{"compound": "an isolated pair of neutral He and Na atoms", "system": "lowest electronic state found, relative to the separate atoms", "method": "scalar-relativistic MP2", "remark": "not checked against measurements", "V(r = 2 Å) [eV]": 0.347, "V(r = 2.2 Å) [eV]": 0.250, "V(r = 2.4 Å) [eV]": 0.188, "V(r = 2.6 Å) [eV]": 0.142, "V(r = 2.8 Å) [eV]": 0.106, "V(r = 3 Å) [eV]": 0.078}